Calculated properties

non-crystalline HfF$_{4}$, ligand transfer F* + TiCl4 → Cl* + TiFCl3, which hands Cl to a top Hf atom (originally bonded to 6 F), 1.39 nm² supercell
functional: r²SCAN+rVV10
remark: one site of one small amorphous model
Cl-Hf separation at the saddle point (bond formed in the reaction): 2.45 angstrom
Ti-F separation at the saddle point (bond formed in the reaction): 1.94 angstrom
r(Ti-Cl) at the TS, bond broken: 2.72 angstrom
r(F-Hf) at the TS, bond broken: 2.13 angstrom
lower bound on the imaginary frequency of the transition state: 24 cm-1